Calculated properties

## alpha-LaSc3B4O12, for T = 600 K
DFT-r2SCAN results
lattice thermal conductivity: 2.0 W/(m K)
isotopically pure lattice thermal conductivity: 2.0 W/(m K)
lattice thermal conductivity in 100 nm grains: 1.9 W/(m K)
lattice thermal diffusivity: 0.62 mm²/s
isochoric heat capacity: 3.16 MJ/(m³ K)
heat capacity weighted anharmonic linewidth percent of frequency: 4.6

## Ga2Te5 (C2/m), at 300 K
r²SCAN+rVV10 results
lattice thermal conductivity: 2.7 W/(m K)
isotopically pure lattice thermal conductivity: 2.7 W/(m K)
lattice thermal conductivity in 100 nm grains: 1.9 W/(m K)
lattice thermal diffusivity: 2.2 mm²/s
isochoric heat capacity: 1.25 MJ/(m³ K)
heat capacity weighted anharmonic linewidth percent of frequency: 2.0